Co12Zr2Si7 (P-6) by r2SCAN (remark: the magnetic order is undecided) -> magnetic moment 0.00 μB/atom
VTa16Mg7O48 (Fmmm) by HSE06 (remark: the magnetic order is undecided) -> magnetic moment 0.04 μB/atom
(211) Ga2ErSm2 surface (P4/mbm) by r2SCAN -> surface energy 1.20 J/m2
(102) SnMgP2 surface (I-42d) by r²SCAN+rVV10 -> surface energy 0.94 J/m2
HfW2O8 (hafnium tungstate) (P213), (210) surface plane by band alignment in G0W0 (on r²SCAN's bands) (remark: a learned potential puts a cut that couldn't be used 0.23 J/m² lower) -> ionisation energy by G0W0 10.00 eV, electron affinity by G0W0 at the most stable face 3.67 eV
GeXe15N16H16O48F32 (Cm) by r²SCAN+D4 -> density 3.27 g/cm³, energy above competing phases 166 meV/atom
W7IrSn8O32 (P1) by r2SCAN -> density 7.55 g/cm³, energy above competing phases 131 meV/atom, cohesive energy 5.64 eV/atom
GaHg2AgS4 (Pmn21) by r²SCAN+rVV10 -> formation energy -0.41 eV/atom
GdScO3 (gadolinium scandate) (P63cm), neutral Gd vacancy (VGd), Gd-rich by r2SCAN -> formation energy 14.08 eV
K2Sn2S3 (P21/c) by HSE06 -> calculated band gap 2.36 eV
MgZr3N (Cmcm), (011) surface by r2SCAN -> surface energy 1.69 J/m2
(111) RhNi3Ge8 surface (Pm-3m), no spin by RPBE -> surface energy 0.55 J/m2